DFT results

## KCdAs (P4/nmm)
DFT (r2SCAN) results
volume: 27.6 Å³ per atom

## SnPb3F12 (P4/mmm)
DFT (r2SCAN) results
volume: 22.2 Å³ per atom

## Mn3FeNi2 (P4/mmm)
MEAM (force field) results
volume: 11.8 Å³ per atom

## CaPbAg2Bi2 (Cm)
MACE-MPA-0 (machine-learned potential) results
volume: 28.1 Å³ per atom